Simulation summary

We ran ωB97M-V//PBE0-D3(BJ) on the gas-phase reaction Ti(NMe2)4(AsH3) → Ti(NMe2)4 + AsH3 (remark: not checked against measurements; a ligand is only loosely held) and found that its bond dissociation enthalpy at 298 K is 12.2 kJ/mol, its Gibbs energy of reaction at 298 K and 1 bar is -26 kJ/mol, its Gibbs energy of reaction at 500 K and 1 bar is -54 kJ/mol and its Gibbs energy of reaction at 700 K and 1 bar is -81 kJ/mol.
We ran transition-state theory on optB88-vdW//r2SCAN+rVV10 on the reaction Si-H* + SiMe3(NMe2) → Si-SiMe3* + HNMe2 (SiMe3(NMe2) = (dimethylamino)trimethylsilane) on silicon (100)-(2×1) surface in which every dimer carries one NH2 group and one hydrogen atom (NH2 always on the same side of the row) (1.18 nm² cell, gas at 10 Pa) (remark: r2SCAN+rVV10 missed its lab check on sticking probabilities; a higher saddle may lie on the way; the saddle covers only part of the step; with estimated vibrations) and found that its log10 of the rate constant of the reaction from the adsorbed state in s⁻¹ (250 °C) is -4.8.
When the undissociated screw dislocation in boron monophosphide (space group F-43m) (Burgers vector 1/2⟨110⟩, line along ⟨110⟩, core structure: shuffle set, in the middle of a six-membered ring, dipole array with cores 16 Å apart) is calculated with HSE06 on r2SCAN geometries (remark: the same calculation in r2SCAN missed its lab check; the lowest core is split in two, so its energy depends on the cell), the core energy above that of the lowest structure in r2SCAN is 0.389 eV/Å.
When H2S on H-terminated 4H-SiC(000-1), all top-layer C dangling bonds capped by H (coverage 1.02 per nm², intact) is calculated with RPA@PBEsol//r2SCAN+rVV10 (remark: not checked against measurements), the adsorption energy (negative if bound) is -0.10 eV.